r2SCAN run on CaZn13 (Fm-3c) finished: bulk modulus = 87 GPa
r2SCAN+rVV10 run on cotunnite-type PbBr2 (Pnma) finished: bulk modulus = 27 GPa
r2SCAN run on C14 NbMn₂ finished: bulk modulus = 112 GPa
r2SCAN run on cubic ordered Hf₀.₅Ti₀.₅Mo₂ (F4̄3m) finished: bulk modulus = 204 GPa